DFT results

trigonal MgMn2Zn (space group P3m1); r2SCAN meta-GGA; atomic volume 16.0 Å^3/atom
orthorhombic Sc3Ge2 (space group Pnma); r2SCAN meta-GGA; atomic volume 21.3 Å^3/atom
monoclinic Ta2MoN5 (space group C2); r2SCAN meta-GGA; atomic volume 12.0 Å^3/atom
monoclinic SrRu2Si (space group P2_1/m); r2SCAN meta-GGA; atomic volume 22.5 Å^3/atom
monoclinic SrAlO(AsO4) (space group C2/c); r²SCAN+rVV10; atomic volume 11.9 Å^3/atom
Fe2CuAuP2 (space group P21/m); r²SCAN+rVV10; atomic volume 12.4 Å^3/atom
GaTiAsO6 (space group P-31c); r²SCAN+rVV10; atomic volume 9.4 Å^3/atom
CoZn2Si (space group P21); r2SCAN meta-GGA; atomic volume 12.3 Å^3/atom
orthorhombic Cd3Be2O5 (space group Cmcm); r2SCAN meta-GGA; atomic volume 12.1 Å^3/atom
triclinic TiTaS6 (space group P-1); r2SCAN meta-GGA; atomic volume 19.5 Å^3/atom
monoclinic Mn5CP2 (space group C2/m); r²SCAN+rVV10; atomic volume 11.1 Å^3/atom
Mg3SbN (space group P63/mmc); r2SCAN meta-GGA; atomic volume 17.1 Å^3/atom